Compound & Symmetry & Theory & Calculated band gap [eV] \\
\hline
monoclinic Cd3MgSe6Zn2 & Cm, monoclinic & r²SCANh & 1.99 \\